DFT results

Q: What does DFT (PBE) give for Y6Co5In2Ga15 (C2/m, no. 12)?
A: The largest spin moment on one atom is 0.340 μB.